Compound; Space group; System; Theory; Remark; Result
Ba2Pt6GeAs; R-3m; (10-10) surface plane, 7.7 Å film; DFT-r2SCAN; -; "mean distance to the nearest neighbour 2.604 Å; distance between the film's outermost nuclei 6.653 Å; shortest distance between two atoms 2.333 Å"
Cr8Rh; I4/mmm; -; DFT-PBEsol; -; energy of formation 0.06 eV/atom
La2ZnTiO6; P2_1/c; S_O (site 3 of 3), 1 in 24; MS0; doubtful: it includes the strain energy of another functional's geometry; substitution energy 3.89 eV
Ti4SnPN2; P-6m2; (11-20) surface plane, 4.7 Å film; DFT-PBEsol; -; calculated band gap 0.00 eV
Ra2SrPo3; P-3m1; (10-10) surface plane, 13.1 Å film; DFT-HSE06; doubtful: the cell's symmetry or starting geometry may have kept it from a lower structure; electron affinity 2.94 eV
Sr2Pd5Au5; Pmmm; Na_Sr (next to 6 Au and 12 Pd), 1 in 4; WC; -; density of states within about 0.4 eV of the Fermi level 0.516 states/eV per atom
Cs2Hg3Sn2S8; P-1; -; HISS+SOC; -; volume 31.0 Å³/atom
SrY3Zn4; P4/mmm; neutral H interstitial, 32-atom cell; DFT-PBEsol; -; density of states within about 0.4 eV of the Fermi level 0.784 states/eV per atom
AuGaS2; R-3m; (11-20) surface plane, 3.6 Å film; DFT-r2SCAN; -; electron affinity 3.66 eV
SiSTe; P2_1/c; -; r²SCAN+D3(BJ); -; volume 29.1 Å³/atom
Sr2TiCrO6; Fm-3m; -; DFT-r2SCAN; -; lattice constant a 7.718 Å
MgAg3Ga3; R-3; neutral Mg vacancy, 28-atom cell; DFT-r2SCAN; -; density of states within about 0.4 eV of the Fermi level 0.262 states/eV per atom
CuMoO4-III; -; -; r²SCAN0; not the ground state; "calculated widest gap near the Fermi level 4.077 eV; calculated gap between filled and empty levels 4.077 eV; largest spin moment on one atom 0.811 μB"
InGaSe3; C2/m; Hg_Ga, 1 in 6; HSE06+D3(BJ); doubtful; "net spin moment of the cell 0.250 μB; largest spin moment on one atom 0.065 μB"
SrCo2Sb2; I4/mmm; -; DFT-r2SCAN; -; energy of formation -0.36 eV/atom
ordered ZnS0.5Se0.5; I-42d; -; Stillinger-Weber (force field); -; "shear modulus (Hill average) 35.23 GPa; Young's modulus (Hill average) 92.76 GPa; elastic constant C11 122.8 GPa; elastic constant C12 69.46 GPa; elastic constant C13 63.96 GPa; elastic constant C33 118.5 GPa"